First-principles data

At the r2SCAN level, an O substitutional on N (ON) (site 2 of 2) in Hf₂Ti₃N₄ (hafnium titanium nitride) in P3̄m1 (1-in-16 replacement) shows a density of states N(E) averaged over approximately EF ± 0.4 eV of 0.417 states/eV per atom.
At the HSE06 level, an Y substitutional on Mg (YMg) in AlB2-type B₂Mg (1-in-8 replacement) shows a density of states N(E) averaged over approximately EF ± 0.4 eV of 0.170 states/eV per atom.
According to HSE06, a neutral V vacancy (site 4 of 5) in V11Ir in C2/m (24-atom cell) has a density of states N(E) averaged over approximately EF ± 0.4 eV of 0.924 states/eV per atom.
According to HSE06, AlC₂STi₄ in P6̄m2 has a density of states N(E) averaged over approximately EF ± 0.4 eV of 0.239 states/eV per atom.
At the rev-vdW-DF2 level, neutral W on the Te site (WTe) (site 2 of 2) in NbSe₆Te₂W₃ in P3m1 (cell size N_atoms = 36) shows a density of states N(E) averaged over approximately EF ± 0.4 eV of 0.309 states/eV per atom.
According to r2SCAN, a neutral In vacancy (next to 9 In and 3 Sn) in In5Sn in R32 (24-atom cell) (remark: doubtful) has a density of states N(E) averaged over approximately EF ± 0.4 eV of 0.449 states/eV per atom.
According to PBEsol, HfCo3Al2 in P-3m1 has a density of states N(E) averaged over approximately EF ± 0.4 eV of 0.552 states/eV per atom, a degree of spin polarisation around EF of 25.62 % and a largest local magnetic moment (spin contribution) of 0.433 μB.
According to r2SCAN, a neutral Cr monovacancy (VCr) in Cr₂MnO₈Te in Cmmm (cell size N_atoms = 24) (remark: not the ground state) has a density of states N(E) averaged over approximately EF ± 0.4 eV of 0.199 states/eV per atom, a total magnetization of the cell of 12 μB and a largest local magnetic moment (spin contribution) of 2.672 μB.
At the r²SCAN-L level, As₅In₈N₃ in I4̄m2 shows a density of states N(E) averaged over approximately EF ± 0.4 eV of 0.215 states/eV per atom.
According to PBEsol, ordered W₀.₁₈₇₅Mo₀.₈₁₂₅ in Amm2 has a density of states N(E) averaged over approximately EF ± 0.4 eV of 0.647 states/eV per atom.
According to HSE06, a neutral Cu monovacancy (VCu) in TaPt₉Cu₂ intermetallic in P4/mmm (cell size N_atoms = 24) has a density of states N(E) averaged over approximately EF ± 0.4 eV of 0.644 states/eV per atom.
According to PBEsol, a neutral Ag monovacancy (VAg) (next to 4 Ag, 5 Hf and 1 Pd) in Hf₂PdAg₃ intermetallic in P4mm (cell size N_atoms = 24) has a density of states N(E) averaged over approximately EF ± 0.4 eV of 0.454 states/eV per atom.
According to HSE06, a F substitutional on O (FO) in Cu₆ZnO₈ (copper zinc oxide) in I4/mmm (1-in-16 replacement) has a density of states N(E) averaged over approximately EF ± 0.4 eV of 0.334 states/eV per atom.
At the TM level, In₃Te₄ (indium telluride) in R3̄m shows a density of states N(E) averaged over approximately EF ± 0.4 eV of 0.241 states/eV per atom.
At the rev-vdW-DF2 level, a W substitutional on Pt (WPt) in A15 Nb₃Pt in Pm3̄n (1-in-8 replacement) shows a density of states N(E) averaged over approximately EF ± 0.4 eV of 0.996 states/eV per atom.
According to mBEEF, a neutral interstitial N atom (Nᵢ) in Ti₂NbAl₉ intermetallic in Immm (cell size N_atoms = 36) has a density of states N(E) averaged over approximately EF ± 0.4 eV of 0.303 states/eV per atom.
At the LDA level, an O substitutional on N (ON) (site 4 of 5) in AsGa₃In₃N₅ in Cm (1-in-15 replacement) shows a density of states N(E) averaged over approximately EF ± 0.4 eV of 0.060 states/eV per atom.
According to LDA, Zr substituting for Ti (14-fold site) in Ti3SiC in Cmcm (1 in 18) has a density of states N(E) averaged over approximately EF ± 0.4 eV of 0.609 states/eV per atom.
At the r2SCAN level, a neutral Ca-on-Ga antisite (4-fold site) in Ca2Ir4Ga3Sn in P-4m2 (30-atom cell) shows a density of states N(E) averaged over approximately EF ± 0.4 eV of 0.373 states/eV per atom.
According to MS-PBEl, a Cu substitutional on Ni (CuNi) in K₂PdNiH₆ (potassium palladium nickel hydride) in P3̄m1 (1-in-6 replacement) has a density of states N(E) averaged over approximately EF ± 0.4 eV of 0.104 states/eV per atom.
According to HSE06, Ba substituting for Sr in SrCu4Sn2 in I4/mcm (1 in 4) has a density of states N(E) averaged over approximately EF ± 0.4 eV of 0.252 states/eV per atom.
According to rev-vdW-DF2, a Si substitutional on C (SiC) in anti-CdI2-type CTa₂ (1-in-9 replacement) has a density of states N(E) averaged over approximately EF ± 0.4 eV of 0.336 states/eV per atom.
At the HISS level, an Ag substitutional on Pd (AgPd) (14-fold site) in Mg₂Pd₅P₂ (magnesium palladium phosphide) in P4/mmm (1-in-20 replacement) shows a density of states N(E) averaged over approximately EF ± 0.4 eV of 0.172 states/eV per atom.
At the vdW-DF3-opt2 level, SrFeRhAs₂ (strontium iron rhodium arsenide) in I4̄m2 shows a density of states N(E) averaged over approximately EF ± 0.4 eV of 0.564 states/eV per atom.